Simulation summary

PBEsol gives a neutral vacancy on the Ge sublattice (site 2 of 2) in SnGe2Si3N8 (Pm) (relative to the pure elements, supercell of 28 atoms) a ΔEf of 8.94 eV.

PET-MAD-S 1.6 (machine-learned potential) gives a (100) slab of α-WB (I4_1/amd) (film 4.7 angstroms in thickness) a surface energy of 3.79 J/m².